{"formula": "the reaction CH4* → CH3* + H* on Ni-terminated δ-Ni2Si(100) (axes b < a < c) precovered with 7.6 CH3 per nm²", "case": "1.05 nm² cell", "xc": "harmonic transition-state theory on optB88-vdW//rev-vdW-DF2", "remark": "the same calculation in rev-vdW-DF2 missed its lab check on clean surfaces' barriers; the layer rearranges into a higher form than its reference, and a lower one may exist; the search may have missed a lower arrangement of the layer", "log₁₀ of the forward rate constant k_f (s⁻¹) at 200 °C": -9.3, "log₁₀ of the forward rate constant k_f (s⁻¹) at 300 °C": -5.9, "log₁₀ of the forward rate constant k_f (s⁻¹) at 400 °C": -3.5, "log10 k_b (s⁻¹ per site, unit coverages) at 300 °C": 11.4, "log10 γ (reaction probability per gas-phase collision with the surface, no blocking by the layer, 300 °C)": -17.3}